Simulation summary

According to r2SCAN meta-GGA, ScNi2Pd in P4/mmm (remark: metallic, and in good metals electrons carry most of the heat) has a bulk over shear modulus of 2.12, a longitudinal sound speed of 5.63 km/s, a transverse sound speed of 3.03 km/s, a mean sound speed of 3.39 km/s, a Debye temperature of 423 K and a minimum lattice thermal conductivity of 1.1 W/(m K).
At the r2SCAN meta-GGA level, tetragonal La₄In₃Ga in P4/mmm shows an interband ε2 (3 eV) of 9.5 and an interband ε2 (5 eV) of 5.7.
At the r2SCAN meta-GGA level, orthorhombic Y₂Al₂GeSi in Amm2 shows an interband ε2 (3 eV) of 18 and an interband ε2 (5 eV) of 9.4.
At the r2SCAN+rVV10 shifted to the HSE06 gap level, trigonal CsKPuBr₆ in P-31c shows a refractive index at 589 nm (across c) of 1.81 and a refractive index at 589 nm (along c) of 1.79.
At the r2SCAN meta-GGA level, hexagonal TbIr₃B₂ in P6/mmm shows a unscreened plasma energy of free electrons of 4.39 eV, a least unscreened plasma energy over polarisations of 3.37 eV, a sunlight absorbed by an opaque piece of 44 %, a daylight through a 10 nm film of 22 % and a mean interband ε2 from 800 to 2500 nm of 30.
At the GW (G₀W₀@HSE06) level, monoclinic vanadium(IV) oxide (VO₂) in C2/m shows a calculated least direct gap of 2.66 eV, a calculated band gap with spin-orbit coupling of 2.14 eV, a distance between the two spins' valence tops of 2.01 eV, a distance between the two spins' conduction bottoms of 0.37 eV, a quasiparticle weight at valence top of 0.74 and a quasiparticle weight at conduction bottom of 0.74. Experimentally, VO2 (monoclinic M1, P21/c) has an optical gap of 0.6 eV.
According to r2SCAN+rVV10, monoclinic Rb₂Pa₂NpSe₆ in C2/m has a mean Bader basin volume (Rb) of 29.5 Å³, a mean Bader basin volume (Pa) of 22.5 Å³, a mean Bader basin volume (Np) of 22.4 Å³ and a mean Bader basin volume (Se) of 38.8 Å³.
At the r2SCAN meta-GGA level, monoclinic Ca₂RhRuO₆ in P2₁/c shows a hole mass (at 13° from the normal to the ab plane) of 2.0 m_e, a hole mass (at 13° from a) of 2.8 m_e and a hole mass (along b) of 3.0 m_e.